First-principles data

Task: estimate the LDA result for the (010) surface of orthorhombic ScIn2N3 (space group Immm, no. 71) (9.3 Å thick layer).
Answer: electron affinity (EA) 3.80 eV

Task: estimate the PBEsol result for the (001) surface of Pb2SO4F2 (space group C2/c) (4.1 Å film).
Answer: electron affinity (EA) 1.88 eV

Q: What does HISS give for the (100) surface of tetragonal Cd4MnS4Se (space group I-4, no. 82) (13.8 Å thick layer)?
A: The electron affinity (EA) is 4.43 eV.

Task: estimate the r2SCAN result for the (11-20) surface of trigonal GaAlPAs (space group P3m1, no. 156) (5.9 Å thick layer).
Answer: electron affinity (EA) 4.53 eV

Task: estimate the HISS result for a two-dimensional crystal of trigonal Mg2Al2S2Se3 (space group P-3m1, no. 164) (thickness 1 layer).
Answer: electron affinity (EA) 2.74 eV

Task: estimate the BEEF-vdW result for the (100) surface of tetragonal Cu2GaAsSe4 (space group I-42m, no. 121) (5.7 Å thick layer).
Answer: electron affinity (EA) 5.76 eV

Task: estimate the LDA result for a (001)-cut slab of BiAlO3 (thickness ≈ 10 Å, indices referred to the ordered cell, La substituted for the outermost Bi).
Answer: electron affinity (EA) 2.79 eV

Q: What does HSE12s give for a two-dimensional crystal of monoclinic TiS2I2 (space group C2/m, no. 12) (thickness 1 layer)?
A: The electron affinity (EA) is 4.66 eV.

Task: estimate the r2SCAN result for the (110) surface of BeZnS2 (space group I-42d) (3.6 Å film).
Answer: electron affinity (EA) 2.51 eV

Task: estimate the vdW-DF3-opt2 result for the (100) surface of tetragonal In2AlPSb2 (space group I-4m2, no. 119) (8.8 Å thick layer).
Answer: electron affinity (EA) 4.16 eV

Task: estimate the HSE06+D3(BJ) result for a two-dimensional crystal of monoclinic GaS (space group C2/m, no. 12) (3 monolayers).
Answer: electron affinity (EA) 3.35 eV

Task: estimate the r2SCAN result for the (001) surface of monoclinic Cs2HfCl4Br2 (space group C2/m, no. 12) (12.2 Å thick layer).
Answer: electron affinity (EA) 2.53 eV

Q: What does LDA give for the (001) surface of triclinic Ba2PN3 (space group P-1, no. 2) (12.5 Å thick layer)?
A: The electron affinity (EA) is 1.15 eV.

Task: estimate the r2SCAN+D3(BJ)-ATM result for the (11-20) surface of Na2Li2SrP2 (space group R-3m) (4.4 Å film).
Answer: electron affinity (EA) 2.08 eV

Q: What does HISS give for the (001) surface of monoclinic Ni2PtF8 (space group C2/m, no. 12) (8.3 Å thick layer) (remark: not the ground state)?
A: The electron affinity (EA) is 4.59 eV.

Q: What does PBEsol+D3 give for the (010) surface of SnSeTe (space group Pnma) (8.1 Å film)?
A: The electron affinity (EA) is 4.36 eV.